SiSeBr (P2/m) by HSE06 -> calculated energy gap 2.78 eV
SiN2 (Pa-3) by GW (G0W0@r2SCAN) -> calculated energy gap 7.26 eV
gallium tin antimonide (Ga2SnSb) (No. 122) by HSE06 -> calculated energy gap 0.00 eV
C8H6N6O5 (P-1) by r2SCAN+rVV10 -> calculated energy gap 2.83 eV